DFT results

* monoclinic HfO2 (P2_1/c), Au on the Hf site, charge +2, spin 1/2, about C1 symmetry, nucleus: O with 4 Hf at 2.15 to 2.24 Å, 2.52 Å from the atom with the most spin: DFT-HSE06 site-projected net spin of p character (PAW sphere) 0.024 electrons